orthorhombic silver dicyanamide [Pnma]
functional: r²SCAN
longest center-to-vertex distance in the Ag coordination polyhedron: 2.076 Å